DFT results

Formula	Symmetry	Theory	Result
Hf2Co3Si4	#14	PBEsol	elastic Debye temperature 497.1 K
FeNi5W2	#139	PBEsol	elastic Debye temperature 400.2 K; highest zone-centre vibration of the computed cell 258.9 cm⁻¹
HfPdAu2	#59	PBEsol	elastic Debye temperature 236.7 K
TlNi3O6	C2/m	PBEsol	elastic Debye temperature 314.4 K